First-principles data

DFT (r2SCAN) run on added boron atom in amorphous Al60Ti40, mean over cells, without zero-point energy (remark: not checked against measurements; a learned potential made the glass) finished: activation energy of permeation (per atom, from α-rhombohedral B) = 1.08 eV
DFT (r2SCAN) run on added nitrogen atom in amorphous Al60Ti40, in one cell, at the highest saddle of the easiest endless path, with nearby atoms Al 1.83, Ti 1.94, Ti 2.01, Ti 2.14, Ti 2.17 Å away, without zero-point energy (remark: not checked against measurements; for H in metallic glasses such barriers are mostly above the measured ones; a learned potential made the glass) finished: activation energy of permeation (per atom, from N2 gas) = -1.05 eV, activation energy of diffusion = 1.82 eV
DFT (r2SCAN) run on added helium atom in amorphous Ti35Si22N43, in one cell, at the highest saddle of the easiest endless path, with nearby atoms N 1.99, Ti 1.99, N 2.03, Ti 2.30, Ti 2.43 Å away, without zero-point energy (remark: not checked against measurements; for H in metallic glasses such barriers are mostly above the measured ones; a learned potential made the glass) finished: activation energy of permeation (per atom, from He gas) = 2.80 eV
DFT (r2SCAN) run on added nitrogen atom in amorphous W64B20N16, in one cell, at the highest saddle of the easiest endless path, with nearby atoms W 1.98, W 2.00, W 2.12 Å away, without zero-point energy (remark: not checked against measurements; a cell of the glass isn't fully settled; the settled glass's own saddles weren't calculated, which makes the barrier unsure; exchange with the host's own atoms wasn't searched, and may be easier; for H in metallic glasses such barriers are mostly above the measured ones; a learned potential made the glass) finished: activation energy of permeation (per atom, from N2 gas) = 1.24 eV
RPBE on rescaled r²SCAN geometries run on added boron atom in amorphous Ti35Si22N43, in one cell, at the highest saddle of the easiest endless path, with nearby atoms N 1.90, Si 1.96, Ti 2.03, Si 2.09, Ti 2.16, Ti 2.24 Å away, without zero-point energy (remark: not checked against measurements; for H in metallic glasses such barriers are mostly above the measured ones; a learned potential made the glass) finished: activation energy of permeation (per atom, from α-rhombohedral B) = 2.14 eV
PBEsol on rescaled r²SCAN geometries run on added hydrogen atom in amorphous Ta4N, in one cell, at the highest saddle of the easiest endless path, with nearby atoms Ta 1.89, Ta 1.90, Ta 1.92 Å away, without zero-point energy (remark: not checked against measurements; for H in metallic glasses such barriers are mostly above the measured ones; a learned potential made the glass) finished: activation energy of permeation (per atom, from H2 gas) = 0.00 eV, activation energy of diffusion = 0.59 eV
RPBE on rescaled r²SCAN geometries run on added sulfur atom in amorphous Ti37Al27C36, in one cell, at the highest saddle of the easiest endless path, with nearby atoms Al 2.23, Al 2.33, Al 2.36, Ti 2.39, Ti 2.66 Å away, without zero-point energy (remark: not checked against measurements; for H in metallic glasses such barriers are mostly above the measured ones; a learned potential made the glass) finished: activation energy of permeation (per atom, from triplet S2 gas) = 0.40 eV